{"compound": "ordered Zr0.5Ti0.5N", "space_group": "P-6m2", "method": "PBE", "density of states within about 0.2 eV of the Fermi energy [states/eV per atom]": 0.271, "average Fermi velocity [10⁵ m/s]": 5.275}